DFT (PBE) predicts that a (11-20)-oriented surface of AlGaNP (P3m1, trigonal) (7.1-Å-thick slab) has a surface energy of 0.37 J/m2.